When a neutral Hf interstitial in HfZrO4 in P-4m2 (24-atom cell) is calculated with rSCAN, the calculated largest eigenvalue gap in the neighborhood of the Fermi level is 2.455 eV and the calculated gap between the highest occupied and lowest unoccupied levels is 0.829 eV.
When Sc3GaO6 in R-3, rhombohedral is calculated with PBEsol, the cell volume per atom is 11.6 A^3/atom.